Calculations on tetragonal AgCuIn in I4mm, #107 with PET-OMAD-S (machine-learned potential) yield a V/N of 16.5 Å³ per atom. With LDA, we obtain for orthorhombic Au3Al in Immm, #71 a V/N of 16.2 Å³ per atom. With AM05, we obtain for trigonal Ta2W3Ru4 in P-3m1, #164 a ΔHf of 0.08 eV/atom. With HSE06, we obtain for orthorhombic InAl2NAs2 in Imm2, #44 (-1.5% biaxial strain in the (100) plane) a calculated E_gap of 0.96 eV.